Compound & Space group & Case & Theory & Calculated band gap [eV] \\
\hline
ScNi2 & Fd-3m & +2% uniaxial strain along [001], other dimensions held & LDA & 0.00 \\
Pd3Ni3GeSi5 & P4mm & -1.2% [110] uniaxial strain & HSE12s & 0.00 \\
Pd2PtC2 & C2 & at the lattice parameters of Pd2PtB2 & HSE & 0.00 \\
MnAgCuAl & F-43m & +2% (001) biaxial strain & HSE & 0.00 \\